Simulation summary

Task: estimate the DFT (PBEsol) result for a Ru adatom on Hf(0001).
Answer: adatom–Hf bond length (shortest) at the most stable site 2.47 angstrom, perpendicular height over the clean surface's highest atom, in the most favorable site 1.70 angstrom and adatom spin moment magnitude (Hirshfeld) at the preferred adsorption site 0.00 Bohr magnetons